formula  space group  case  method  remark  result
undercoordinated Si site (one dangling bond, back bonds to Ge, O and Si) with additional fluorine near the interface of HfO<sub>2</sub>/SiO<sub>2</sub> on (001)-oriented Si<sub>0.5</sub>Ge<sub>0.5</sub> pseudomorphically strained to Si  -  0.4 Å into the Si<sub>0.5</sub>Ge<sub>0.5</sub> from interface 4, lower (001) face of Si<sub>0.5</sub>Ge<sub>0.5</sub> against SiO<sub>2</sub>  DFT-HSE06  one site in one model; the site was built around H, so may be tight; a lower structure may be missing; not checked against measurements  binding energy (positive if bound) relative to interstitial F 6.6 Å into the Si0.5Ge0.5 (Fermi level at the VBM of Si0.5Ge0.5) 3.35 eV; binding energy (positive if bound) relative to interstitial F 6.6 Å into the Si0.5Ge0.5 (Fermi level at mid-gap of Si0.5Ge0.5) 3.65 eV; binding energy (positive if bound) relative to interstitial F 6.6 Å into the Si0.5Ge0.5 (Fermi level at the CBM of Si0.5Ge0.5) 3.06 eV
cubic Sc<sub>2</sub>O<sub>3</sub>  Ia-3  substitutional magnesium impurity at the scandium site, charge-state-specific ground-state geometry  DD-r2SCAN  not checked against measurements  relaxation volume in charge state -1 with the Fermi level at the valence band maximum -1.0 Å^3; V<sub>rel</sub> (q = -1, E<sub>F</sub> = CBM) -2.3 Å^3; biaxial strain coefficient of the formation energy ((001) plane, tensile strain positive) in charge state -1, Fermi energy at the valence-band maximum 13 meV/%; lowest slope of formation energy vs. tensile strain among defect orientations, uniaxial stress along [110], charge -1, Fermi level at the valence band maximum 0 meV/%; max. dE_f/dε over orientations (uniaxial stress ∥ [110], tensile ε > 0, q = -1, E<sub>F</sub> = E<sub>VBM</sub>) 11 meV/%
pristine (010) facet of Pnma NiSi (smallest lattice constant b)  -  surface Ni atom (bonded to H and 5 Si, and to Si of the adsorbate; 0.2 Å above the adsorbate-free surface's top heavy atom) beside reacted SiH3Cl (split into SiH3 (on Ni and Si) and Cl (on Si)), adsorbate coverage of 0.89 per nm²  PBEsol ΔSCF on r2SCAN+rVV10 geometries  its lab check passed, but had no case like this; the thin slab distorts; the surface is metastable, as it has a lower form; other products may be lower  E<sub>B</sub>(Ni 2p3/2) − E<sub>B</sub>(substrate Ni 2p3/2) -0.50 eV
free-standing brookite TiO<sub>2</sub> nanosheet with (001) faces and 6 cation layers  -  2 oxygen per 50 Å² of each face exchanged for 2 fluorine apiece, indices for lattice parameters 9.2, 5.4 and 5.1 Å  one-shot HSE06 on r2SCAN+rVV10 orbitals and geometries  this method missed its lab check; the k-mesh can miss a band edge  depth of the bulk valence band maximum below the higher of the two surface vacuum levels 8.93 eV; ionisation energy from the bulk band edge (face with the lower vacuum level) 8.67 eV